Computed values

At the r2SCAN + spin-orbit coupling level, hole transport in kurgantaite SrCaB<sub>5</sub>O<sub>9</sub>Cl·H<sub>2</sub>O shows a thermoelectric power at 300 K and a carrier density of 1e+18 cm⁻³ of 708 uV/K, a thermoelectric power at 300 K and a carrier density of 1e+19 cm⁻³ of 510 uV/K, a thermoelectric power at 300 K and a carrier density of 1e+20 cm⁻³ of 312 uV/K and a thermoelectric power at 300 K and a carrier density of 1e+21 cm⁻³ of 122 uV/K.

At the HSE06 + spin-orbit coupling level, n-type conduction in ScAlSe₃ (space group #40) shows a thermoelectric power at 300 K and a carrier density of 1e+18 cm⁻³ of -552 uV/K, a thermoelectric power at 300 K and a carrier density of 1e+19 cm⁻³ of -354 uV/K, a thermoelectric power at 300 K and a carrier density of 1e+20 cm⁻³ of -161 uV/K and a thermoelectric power at 300 K and a carrier density of 1e+21 cm⁻³ of -66 uV/K.

According to HSE06 + spin-orbit coupling, hole transport in rhombohedral BiSiSe<sub>3</sub> (space group R-3) has a thermoelectric power at 300 K and a carrier density of 1e+18 cm⁻³ of 397 uV/K, a thermoelectric power at 300 K and a carrier density of 1e+19 cm⁻³ of 210 uV/K, a thermoelectric power at 300 K and a carrier density of 1e+20 cm⁻³ of 78 uV/K and a thermoelectric power at 300 K and a carrier density of 1e+21 cm⁻³ of 27 uV/K.

At the HSE06 + spin-orbit coupling level, hole transport in monoclinic Mo<sub>3</sub>Ag<sub>2</sub>Te<sub>3</sub>O<sub>16</sub> (space group C2) (remark: The holes are so heavy that they may hop rather than move in bands, which the calculation assumes) shows a thermoelectric power at 300 K and a carrier density of 1e+18 cm⁻³ of 681 uV/K, a thermoelectric power at 300 K and a carrier density of 1e+19 cm⁻³ of 483 uV/K, a thermoelectric power at 300 K and a carrier density of 1e+20 cm⁻³ of 287 uV/K and a thermoelectric power at 300 K and a carrier density of 1e+21 cm⁻³ of 108 uV/K.